{"formula": "GeSi₅ (100) surface", "sg": "I4̄m2, tetragonal", "case": "H-terminated 5.8 Å slab", "xc": "DFT (PBE)", "EA [eV]": 3.18}
{"formula": "SnPtS4", "sg": "P2/m", "case": "sheet, 1 layer", "xc": "HSE06@PBE", "EA [eV]": 4.63}
{"formula": "Mo₂O₁₁Ta₂", "sg": "R3̄m, rhombohedral", "case": "freestanding sheet, 2-layer stack", "xc": "HSE06@PBE", "EA [eV]": 5.39}
{"formula": "orthorhombic tridymite (O₂Si)", "sg": "C222₁, orthorhombic", "case": "(110)-oriented surface, slab thickness = 4.4 Å", "measured": "O2Si (amorphous): electron affinity = 0.9 eV (300 K, approximate)", "xc": "DFT (PBE)", "EA [eV]": 2.97}
{"formula": "In3PAsSb", "sg": "Cm", "case": "(010) surface, 6.6 Å film", "xc": "DFT (PBE)", "EA [eV]": 4.39}
{"formula": "Bi₂S₃", "case": "freestanding sheet", "xc": "hybrid DFT (HSE06)", "EA [eV]": 5.20}
{"formula": "Cd2HgS2Se", "sg": "Cm", "case": "(010) surface, 8.3 Å film", "xc": "DFT-LDA", "EA [eV]": 4.74}
{"formula": "ordered ZnS₀.₂Se₀.₈ (112̄0) surface", "sg": "R3m, rhombohedral", "case": "slab thickness = 4.0 Å", "xc": "DFT (PBE)", "EA [eV]": 3.41}
{"formula": "K₄P₂Zn (112̄0) surface", "sg": "R3̄m, rhombohedral", "case": "slab thickness = 5.7 Å", "xc": "PBE+D3", "EA [eV]": 1.55}
{"formula": "InSb", "case": "(110)-oriented film, ca. 14 Å thick", "xc": "hybrid DFT (HSE06)", "EA [eV]": 3.62}
{"formula": "AlO₄Ta (110) surface", "sg": "I4₁md, tetragonal", "case": "slab thickness = 6.9 Å", "xc": "vdW-DF-C09", "EA [eV]": 4.67}
{"formula": "InGaAlP3", "sg": "C2221", "case": "(110) surface, 15.9 Å film", "xc": "HSE06@PBE", "EA [eV]": 4.16}
{"formula": "AgTe₂Y (100) surface", "sg": "P4̄2₁m, tetragonal", "case": "slab thickness = 10.4 Å", "xc": "DFT (PBE)", "EA [eV]": 4.54}
{"formula": "CsP₂S₆Tl (100) surface", "sg": "Imm2, orthorhombic", "case": "slab thickness = 7.1 Å", "xc": "DFT (PBE)", "EA [eV]": 3.72}
{"formula": "O₅Ta₂ (010) surface", "sg": "Cmmm, orthorhombic", "case": "slab thickness = 6.6 Å", "measured": "O5Ta2 (phase not stated): electron affinity = 3.2 eV", "xc": "DFT (PBEsol)", "EA [eV]": 3.84}
{"formula": "HfZr3O8", "sg": "Immm", "case": "(001) surface, 6.9 Å film", "xc": "DFT (r2SCAN)", "EA [eV]": 3.41}
{"formula": "ScInGa2O6", "sg": "P-3m1", "case": "(10-10) surface, 8.6 Å film", "xc": "DFT (PBEsol)", "EA [eV]": 4.51}
{"formula": "AlGaInSb₃ (112̄0) surface", "sg": "P3m1, trigonal", "case": "slab thickness = 6.6 Å", "xc": "DFT-LDA", "EA [eV]": 4.73}
{"formula": "ordered Al₀.₅Ga₀.₅As (112̄0) surface", "sg": "P3m1, trigonal", "case": "slab thickness = 8.0 Å", "xc": "HSE06@PBE", "EA [eV]": 3.66}
{"formula": "Mg₂S₃Sn (101̄0) surface", "sg": "P3̄m1, trigonal", "case": "slab thickness = 9.8 Å", "xc": "WC", "EA [eV]": 3.02}
{"formula": "hexagonal diamond Si (0001) surface", "case": "H-terminated 15.9 Å slab", "xc": "DFT (PBE)", "EA [eV]": 3.86}
{"formula": "4H-CSi (101̄0) surface", "case": "H-terminated 5.4 Å slab", "xc": "HSE06@PBE", "EA [eV]": 1.52}
{"formula": "Sb₂SrZn₂ (101̄1) surface", "sg": "P3̄m1, trigonal", "case": "slab thickness = 10.4 Å", "xc": "DFT (PBEsol)", "EA [eV]": 3.90}
{"formula": "HgMgTe₃Zn (100) surface", "sg": "Imm2, orthorhombic", "case": "slab thickness = 4.5 Å", "xc": "DFT (PBE)", "EA [eV]": 3.00}